Computed values

| Formula | System | Theory | Remark | E_B(Pt 4f7/2) (E_F = 0, calibrated to one experimental line) [eV] | ΔE_B(Pt 4f7/2) relative to the substrate line [eV] | Initial-state term of ΔE_B(Pt 4f7/2) relative to the substrate line [eV] | Final-state component of the Pt 4f7/2 CLS (referenced to the substrate line) [eV] |
|---|---|---|---|---|---|---|---|
| clean Pt(111) surface | surface Pt atom (bonded to 9 Pt, and to C of the adsorbate; 0.2 Å above the adsorbate-free surface's top heavy atom) beside the adsorbed product of the step AlMe2(OiPr) → AlMe(OiPr)* + Me*, θ = 0.94 nm⁻² | r²SCAN ΔSCF on r²SCAN+rVV10 geometries | its lab check passed, but had no case like this; the program warned about the relaxation's electronic state; the product may have lower forms | 71.50 | 0.43 | -0.03 | 0.46 |